Al(C2H5)3Cl* → Al(C2H5)2Cl* + C2H5* on Al-terminated NiAl(100) | r2SCAN+rVV10//rev-vdW-DF2 (remark: this method puts whole depositions too far uphill) | reaction energy (each species adsorbed separately): -0.92 eV
amorphous InGaZnO_x (In/Ga/Zn molar ratio 1/4/1), Zn atom (bonded to 5 O; 3.14 Å from the defect) at an O vacancy (charge 0; the missing O was bonded to 1 In, 2 Ga and 1 Zn; nearest metals Ga at 1.5 Å, Zn at 1.8 Å, In at 2.3 Å, Ga at 2.8 Å and Zn at 3.1 Å) | r2SCAN (remark: not checked against measurements; a learned potential made the glass; with the core hole its sign may differ) | initial-state Zn 1s binding-energy shift (relative to its element's mean in the defect-free film): 0.20 eV | initial-state Zn 1s binding-energy shift (relative to the same atom without the defect): 0.11 eV
orthorhombic TiSi (space group Pnma, #62), freestanding nanowire (growth direction [010], diameter 1.36 nm), 36 atoms per unit cell, composition Ti18Si18, T = 300 K, transport along the wire axis | PBEsol on rescaled r2SCAN geometries (remark: not checked against measurements; functionals differ widely on its moments) | ballistic conductance: 4.02 G₀ | ballistic conductance per cross-sectional area: 0.215 ×10¹⁵ S/m² | ratio to the bulk's ballistic conductance per area: 0.818 | ratio to the bulk's conductivity (at the same constant relaxation time): 0.281 | share of the ballistic conductance in the majority spin channel: 53 %
amorphous InGaZnO_x (In/Ga/Zn molar ratio 2/3/1), O atom (bonded to 2 In and 1 Ga at 1.85 to 2.12 Å), quenched, defect-free, sample ID 4 | r2SCAN (remark: such values missed their lab check; a learned potential made the glass) | quadrupole coupling C_Q of ¹⁷O: 4.50 MHz | field-gradient asymmetry η: 0.06
(0001) surface of β-Si3N4 covered with NH2 (6.0 nm⁻²) and NH (6.0 nm⁻²), reaction N-TaCl4* + N2H4 → N-TaCl3(NHNH2)* + HCl (co-reactant's ligand exchange; following N-H* + TaCl5 → N-TaCl4* + HCl; the grafted Ta is bonded to one N of the surface; one surface proton has also moved), A_cell = 1.50 nm² | HSE06-D3(BJ)//r2SCAN+rVV10 (remark: r2SCAN+rVV10 missed its lab check on barriers; a higher saddle may lie on the way; other bonds change too) | activation barrier (from the adsorbed state): 1.27 eV | transition-state energy (relative to the separated reactants): 0.36 eV | reverse barrier (from an intermediate): 0.46 eV
bare, unpassivated (-111) surface of the monoclinic polymorph of HfO2, C atom (in C4H9O; bonded to O and 3 C) of reacted tBuOH (split into C4H9O (on Hf) and H (on O)), at a coverage of 0.76/nm² | HSE06 ΔSCF on r2SCAN+rVV10 geometries (remark: not checked against measurements; other products may be lower) | core-level C 1s binding-energy shift (relative to C bonded to O and 3 C in gaseous tBuOH): -0.75 eV
interstitial O near the interface of Hf0.5Zr0.5O2/SiO2 on Si(001), 0.9 Å into the amorphous SiO2 from interface 1, the upper (001) face of Si against SiO2, bonded to 2 Si at charge +1, bonded to 2 Si at charge -2 | HSE06 (remark: one site in one model; its rebonding leaves an atom further out short of a bond; the defect moves or rebonds away from this site; not converged with the cell's size; this method missed its lab check) | effective correlation energy U (charge 0): 0.69 eV
reaction Zr(CH3O)(MeCp)* → Zr(MeCp)* + CH3O* on Si-terminated ZrSi2(021) (axes c < a < b) | rev-vdW-DF2 (remark: this method missed its lab check) | activation barrier from the adsorbed reactant: 0.69 eV
α-cristobalite SiO2(101) slab with single (Q3) silanols at a coverage of 4.9 nm⁻², adsorbed product of the step O-Zr(NMe2)3* + O → O-Zr(NMe2)2(NMeCH2)* + OH (earlier: Zr(NMe2)4 binds at O-H and loses NMe2 as HNMe2), at a coverage of 0.61/nm² | r2SCAN on r2SCAN+rVV10 geometries (remark: the product may have lower forms) | shift of the vacuum level by the adsorbate (relative to the adsorbate-free surface): -0.37 eV
ZnO, Pt atom occupying a Zn lattice site, charge -1, spin 1/2, about Cs symmetry, nucleus: O with 4 Zn at 1.96 to 1.99 Å, 3.09 Å from the atom with the most spin | HSE06 | isotropic ¹⁷O hyperfine coupling a: -47.3 MHz | axial ¹⁷O hyperfine coupling b (A∥ = a + 2b): -6.75 MHz | quadrupole coupling eQVzz/h of ¹⁷O: 0.49 MHz | field-gradient asymmetry η: 0.21 | net spin on the atom (in its Voronoi cell): 0.049 electrons | net s spin on the atom (in its PAW sphere): 0.006 electrons
ZnInGaO4 (space group R3m), Na on In's site, ordered model, charge -2, no free-carrier scattering, 1e20 defects/cm³ | HSE06 (partly with r2SCAN force constants) + T-matrix and Boltzmann transport (remark: the same calculation in r2SCAN missed its lab check on dopants that give free carriers; the defect's scattering is probably a little low; the change in the bonds probably reaches beyond the atoms calculated; the real, disordered material conducts heat much less well) | lattice thermal conductivity at 300 K (along c): 16.0 W/(m K)
the reaction NH2N* → NH2* + N* on Pt(111) | harmonic transition-state theory on RPBE//rev-vdW-DF2 | log10 of the forward rate constant in s⁻¹ (200 °C): 2.3 | log10 of the forward rate constant in s⁻¹ (300 °C): 4.2 | log10 of the forward rate constant in s⁻¹ (400 °C): 5.5 | log10 of the backward rate constant in s⁻¹ (300 °C, per site at unit coverages): 1.4
InP (space group F-43m, #216), ordered substitutional alloy with Si occupying 1/8 of the In sites, neutral In7SiP8 supercell, space group F-43m, uniaxial tension along [111], all other stress components relaxed | r2SCAN | distance between the Si-P neighbours that the load stretches most (at 12.5% tensile strain): 2.624 Å | distance between the Si-P neighbours that the load stretches most (at 15% tensile strain): 2.741 Å | distance between the Si-P neighbours that the load stretches most (at 15.6% tensile strain): 2.895 Å | distance between the Si-P neighbours that the load stretches most (at 16.2% tensile strain): 3.018 Å | distance between the Si-P neighbours that the load stretches most (at 17.5% tensile strain): 3.111 Å | distance between the Si-P neighbours that the load stretches most (at 20% tensile strain): 3.091 Å
vacant As site close to the coherent, pseudomorphic Al0.25Ga0.75As/GaAs(001) interface, 3.5 Å from the interface 1 plane, in GaAs, coordinated to 4 Ga | HSE06 (remark: one site in one model; this method missed its lab check) | isotropic Ga-69 hyperfine coupling of the atom with the most spin (charge state +2): 217.4 MHz
sheet of NbOI2-type TaOClI, Cl side up and I side down, nonpolar reference, fully relaxed | r2SCAN (remark: not checked against measurements; it has no polar well) | energy relative to the polar form: -0.02 meV per 8-atom cell
initially bare Mo(110), then modified (added H: 7.2 per nm²), recoil ejection of Mo from the surface, kick along the outward normal to the Mo atom, which has 10 Mo-Mo and 2 Mo-H bonds to the surface and lies 1.11 Å below the highest atom, 0.84 nm² cell at 0 K | RPBE on r2SCAN geometries (remark: the same calculation in r2SCAN missed its lab check on differences between elements' cohesive energies) | frozen-atom removal energy (to take neutral Mo far away with every atom frozen): 7.31 eV
ferroelectric Pca2_1 Hf0.5Zr0.5O2(001) film sandwiched between Ti-terminated TiN(111) electrodes under short-circuit conditions, 8 cation planes thick, ordered alloy, rock-salt TiN strained to fit the film, abrupt single-domain model, polarization counted from cubic fluorite, with W in place of the metal of the electrode's first plane at its top interface, at the top electrode | LDA on r2SCAN+rVV10 geometries (remark: the same calculation in r2SCAN+rVV10 missed its lab check; includes any change in the interface's bonding) | change in the electron barrier on polarization switching (pointing away from the electrode minus toward it): -0.28 eV
Zn segregated to the coincidence interface between Ru(0001) and N-terminated wurtzite AlN(000-1), 1 solute per 0.76 nm², 4:3 surface unit cell match, twist angle 30°, AlN strain 0.5% and 0.5% | RPBE (remark: the same calculation in r2SCAN missed its lab check; an idealized interface, with no sites tried inside the AlN) | Rice-Wang change in the work of separation per solute atom (negative if embrittling) (solute on the Ru fracture surface): -0.53 eV
bare Al(111), band of the skeletal bend at C bonded to Mo and O (mixed with the skeletal bend at Mo bonded to three Al and five C; the 2nd highest in wavenumber of 4 such; 4 modes per cell) at the reacting site after the step Mo(CO)6 → Mo(CO)5* + CO*, 1.1 nm² cell | r2SCAN+rVV10 (remark: not checked against measurements; the product may have lower forms) | infrared intensity (per cell, field normal to the surface): 0.0 km/mol
outward diffusive transport of oxygen at the stepped (211)-oriented Rh surface, O coverage 9.9 atoms/nm² (7 per cell), most weakly bound atom moving from its most stable subsurface site (depth ≤ 2.15 Å) to its most stable surface site, the rest staying adsorbed | rev-vdW-DF2 + harmonic transition-state theory (remark: not checked against measurements; metastable, as a structure with another adatom moved lies lower; rough, as the saddle is mainly a motion of other atoms; the saddle leads to a state with another adatom moved; almost no barrier, so only a formal rate) | log10 of the rate constant in s⁻¹ (200 °C): 13.0 | log10 of the rate constant in s⁻¹ (300 °C): 13.1 | log10 of the rate constant in s⁻¹ (400 °C): 13.1
the gas-phase abstraction Rh(EtCp)(chd) + Br → Rh(cyclo[C(CH2CH2)CHCHCHCH])(chd) + HBr, chd: 1,3-cyclohexadiene | ωB97X-D3(BJ) | Hirshfeld charge on the Rh in the first product: 0.33 e | Br-H distance (new bond in the second product): 1.42 Å | Br-H Mayer bond order (new bond in the second product): 0.99 | Hirshfeld charge on the Br in the second product: -0.10 e
4H-SiC, Cl atom occupying a C lattice site neighboring O at an interstitial site, 4H polytype, charge +3, on the C site with 4 Si at 1.88 to 1.90 Å, atom: Cl with 4 Si at 2.25 to 2.34 Å and 1 O at 2.55 Å, part of the defect | r2SCAN | Bader charge of Cl (ground state): -0.90 e
cassiterite (SnO2), N atom occupying an O lattice site neighboring a Sb atom occupying a Sn lattice site, charge +1, spin 1/2, about Cs symmetry, nucleus: O with 1 Sb at 2.01 Å and 2 Sn at 2.09 to 2.13 Å, 2.62 Å from the atom with the most spin | HSE06 | isotropic ¹⁷O hyperfine coupling a: 5.33 MHz | axial ¹⁷O hyperfine coupling b (A∥ = a + 2b): -1.39 MHz | quadrupole coupling eQVzz/h of ¹⁷O: 6.82 MHz | field-gradient asymmetry η: 0.52 | net spin on the atom (in its Voronoi cell): -0.001 electrons | net s spin on the atom (in its PAW sphere): -0.001 electrons
AcOH-assisted H₂O cleavage of the Si-N bond of Si(NHSiH3)2(OH)-NHSiH3 in water (Si₃N₄ cluster model), 3 added explicit waters, c(etchant) = 1 mol/L, along the associative path | PBE0-D3(BJ)/SMD//B3LYP-D4 (remark: this method missed its lab check) | Gibbs energy of the reactant complex relative to the separated reactants (25 °C): 15.4 kJ/mol | Gibbs energy of the first transition state relative to the separated reactants (Si-O forms and H transfer, 25 °C): 62.1 kJ/mol | Gibbs energy of the intermediate relative to the separated reactants (adduct, 25 °C): 29.0 kJ/mol | Gibbs energy of the product complex relative to the separated reactants (25 °C): -17.5 kJ/mol
GaN, Li atom occupying a Ga lattice site neighboring a Mg atom occupying a Ga lattice site, most stable configuration of each charge state | r2SCAN (remark: the pair may not be bound; not checked against measurements) | lowest principal value of the elastic dipole (positive if it expands the crystal) (charge -3, Fermi level at the valence band top): 4.7 eV | middle principal value of the elastic dipole (positive if it expands the crystal) (charge -3, Fermi level at the valence band top): 5.1 eV | highest principal value of the elastic dipole (positive if it expands the crystal) (charge -3, Fermi level at the valence band top): 10.1 eV
Pb-for-W substitution in a freestanding 2H-phase WSe2 monolayer | HSE06 (remark: the spin is unsure; such sites, shapes and spins missed their lab check) | net spin moment (charge +1): 3 μB | net spin moment (charge 0): 2 μB
tungsten substituted on a Ti site at the CSL interface between C54-type TiSi2(001) and bcc Ta(110), area per solute atom 1.18 nm², surface unit cell ratio 6:15, rotation angle 10.7°, Ta strain 1.6% and 0.2%, axis convention a < b < c | r2SCAN (remark: this method missed its lab check; an idealized interface, with no sites tried inside the Ta; the conductor would break within itself first) | Rice-Wang change in the work of separation per solute atom (negative if embrittling) (solute on the Ta fracture surface): 2.90 eV | change in the work of separation per area (solute on the Ta fracture surface): 0.39 J/m²
amorphous In-Ga oxide (In:Ga = 3:1), In atom (bonded to 5 O at 2.06 to 2.16 Å) (the lower in coupling of 2 such), defect-free, quenched sample 7 | r2SCAN (remark: such values missed their lab check, which had only other elements; a learned potential made the glass) | quadrupole coupling C_Q of ¹¹⁵In: 180 MHz | field-gradient asymmetry η: 0.69
bare β-Ga2O3(010), surface Ga atom (bonded to 3 O, and to C of the adsorbate; 0.1 Å above the adsorbate-free surface's top heavy atom) beside reacted GaEt3 (split into C4H10Ga (on O) and C2H5 (on Ga)), coverage 0.73 per nm² | r2SCAN ΔSCF on r2SCAN+rVV10 geometries (remark: its lab check passed, but had no case like this; the surface is metastable, as it has a lower form; its calibration, in a metal, may not carry over; other products may be lower) | core-level Ga 2p3/2 binding energy (from the vacuum level of the adsorbate-free surface, calibrated to one measured line): 1122.64 eV
[Hg(C6H5N3)(H2O)5]2+ in water, octahedral, singlet, ligand bound by 1 ring N, protonated at ring N; ligand, in any protonation state: benzotriazole | B3LYP-D4/C-PCM with 12 explicit outer waters | mean bond length from Hg to the ligand's ring N: 2.189 Å | mean bond length from Hg to water: 2.501 Å | number of hydrogen bonds donated to the outer waters: 10 | number of hydrogen bonds accepted from the outer waters: 4
Ge(111) with a single hydrogen atom chemisorbed on each first-layer germanium atom, etch step (*Ge)GeH(OH)2 → *GeH + Ge(OH)2(g) (Ge(OH)2 leaving), A_cell = 1.25 nm² | HSE06-D3(BJ)//r2SCAN+rVV10 with a CCSD(T) cluster correction (remark: r2SCAN+rVV10 missed its lab check on desorption) | reaction energy (to the separated products): 0.91 eV | desorption energy of the gaseous product: 0.24 eV
interstitial Co in phosphosilicate glass, one P to every eight Si, q = -1 e, Fermi level in mid-gap, arithmetic mean over the global-minimum sites of the cells | r2SCAN (remark: not checked against measurements; the glass is a bond-switching model) | solution energy (against bulk Co): 3.68 eV | solution energy (against a free Co atom): -0.95 eV